At the hybrid DFT (HSE06) level, Ta2W2Re [I4mm] (remark: without LO-TO splitting) shows a highest phonon wavenumber at q = 0 (without LO–TO splitting) of 220 cm-1.
According to RS-DDH, TlLaF4 [P4/mmm] has a theoretical E_gap of 6.30 eV.
At the DFT (PBEsol) level, BaSr5SSe3Te2 [Cm] shows an ε(0) of 12.6.
At the DFT (r2SCAN) level, Hg2SeS [Cmmm] shows a mean interatomic distance between selenium and its 4 nearest neighbouring atoms of 2.680 Å.
At the hybrid DFT (HSE06) level, Li2PbGeS3Se [Cm] shows a theoretical E_gap of 2.75 eV.
At the DFT (PBEsol) level, In3As2N [I-4m2] shows a GH of 27.28 GPa, a modulus of elasticity (Hill average) of 72.66 GPa, a C11 of 117.7 GPa, a C12 of 45.15 GPa, a C13 of 59.20 GPa and a C33 of 88.13 GPa.
At the MACE-MPA-0 (machine-learned potential) level, Pb4Sn2S3Se3 [C2/m] (remark: without LO-TO splitting) shows a highest phonon wavenumber at q = 0 (without LO–TO splitting) of 189 cm-1.
At the DFT (PBEsol) level, BaMg2Bi2 [I4/mmm] shows a GH of 15.29 GPa, a modulus of elasticity (Hill average) of 39.92 GPa, a C11 of 68.65 GPa, a C12 of 15.36 GPa, a C13 of 23.25 GPa and a C33 of 48.47 GPa.
According to DFT (r2SCAN), Cd2Zn3O5 [I-4m2] has a volume of 13.4 Å³ per atom.
At the DFT (r2SCAN) level, ScTi3 [Cmcm] shows an EPC constant λ of 0.369 and a mean free path le of conduction electrons at room temperature of 3.637 nm.
According to PET-MAD-S 1.6 (machine-learned potential), SnGe4C [P3m1] has a volume of 21.0 Å³ per atom.
At the DFT (PBEsol) level, LaHfPd2Ga2 [P-3m1] shows a lowest zone-center optical phonon frequency (negative if imaginary) of 75.02 cm-1, a phonon-induced electrical resistivity parallel to the basal plane at room temperature of 68.96 μΩ cm, a ρph(300 K) along c of 108.0 μΩ cm, an EPC constant λ of 0.926 and a mean free path le of conduction electrons at room temperature of 2.195 nm.
According to DFT (r2SCAN), Ca2RhAl3 [R-3m] has a ρ0 × λ (∥ c) of 15.98 10⁻¹⁶ Ω m².
At the hybrid DFT (HSE06) level, MgScTiCSn [Pmmm] shows a volume of 16.7 Å³ per atom.
At the SCAN+rVV10 level, BiSb3S6 [Cm] shows a ΔEf of -0.30 eV/atom.
According to DFT (r2SCAN), Ga3AlAs2Sb2 [Pmm2] has a lowest zone-center optical phonon frequency (negative if imaginary) of 54.91 cm-1.